Ag3Bi3SnSe8 (R-3m) was studied in r2SCAN+rVV10, where its calculated E_g equals 0.00 eV.

Within HSE06, K3Sc2AlSe6 (C2/m) is found to have a calculated E_g of 2.23 eV.

BiPaSi2O8 (I-4m2) was studied in r2SCAN, where its calculated E_g equals 2.41 eV.

Li4SrCu3F12 (Im-3) was studied in HSE06, where its calculated E_g equals 5.55 eV.

LaTi4(PO4)6 (P1) was studied in HSE06, where its calculated E_g equals 1.39 eV.

Within HSE06, Sc11Sb3O24 (P1) is found to have a calculated E_g of 4.72 eV.

Sr3Au3Al (C2/m) was studied in r2SCAN, where its calculated E_g equals 0.00 eV.

RbRhVCl6 (P312) was studied in HSE06, where its calculated E_g equals 1.98 eV.

Sr4Bi3F17 (P1) was studied in HSE06, where its calculated E_g equals 6.39 eV.

CuGe2P3 (Cc) was studied in HSE06, where its calculated E_g equals 0.64 eV. As measured, CuGe2P3 (phase not stated) has a band gap of 0.9 eV (298 K).

Within r2SCAN, Ti9In2Ga (P4/mmm) is found to have a calculated E_g of 0.00 eV.

Within HSE06, RbTl2MnS4 (I-42m) is found to have a calculated E_g of 0.00 eV.